| compound | system | theory | remark | change in average atomic-site electrostatic potential from the bottom layer to the top layer [mV] |
|---|---|---|---|---|
| 2L WSi$_2$N$_4$ (parallel, AbBcBbA BcCaCcB) | at -4% biaxial strain, sites lettered from the bottom, anions in capitals | HSE06 on r2SCAN+rVV10 geometries | not checked against measurements | 78.6 |